triclinic InGaAlAsSb2 (space group P1) by HSE06 hybrid DFT (remark: doubtful: it includes the strain energy of another functional's geometry) => mixing enthalpy with respect to Cm Ga2AlAsSb2 and Cm In2AlAsSb2 -4.735 meV per atom